Q: What does rev-vdW-DF2 give for Al(C2H5)3Br adsorbed on Al-terminated γ-TiAl(110)?
A: The net Bader charge on the adsorbate is -0.90 e, the work function change on adsorption (one adsorbate per 1.37 nm²) is 0.36 eV and the highest harmonic wavenumber of the adsorbate is 2999 cm-1.

Q: What does rev-vdW-DF2 give for CH₃OH* → CH₂OH* + H* on Co/Si-terminated CoSi₂(110)?
A: The C-H distance in the transition state (breaking bond) is 1.42 Å, the magnitude of the transition state's imaginary frequency (rigid slab) is 642 cm-1, the net Bader charge on the adsorbate in the transition state is -0.29 e and the zero-point correction to the forward barrier is -0.15 eV.